{"formula": "substitutional C on the Si site with added F near the SiO2/4H-SiC{0001} interface", "case": "5.8 Å into the 4H-SiC from interface 1, the Si face, (0001), of 4H-SiC against SiO2", "xc": "r²SCAN", "remark": "one site in one model; a metastable level in HSE06; includes a wider rearrangement of the stack; the same calculation in HSE06 missed its lab check", "thermodynamic transition level ε(+3/+2) relative to the 4H-SiC valence band maximum [eV]": 0.62, "thermodynamic transition level ε(+2/+1) relative to the 4H-SiC valence band maximum [eV]": 0.35}